{"compound": "LiO2", "space_group": "P-421m", "method": "DFT (r2SCAN)", "density [g/cm³]": 2.63, "decomposition energy (negative if stable) [meV per atom]": 98, "E_coh [eV atom⁻¹]": 3.35, "density of states at the Fermi energy [per eV per atom]": 0.35}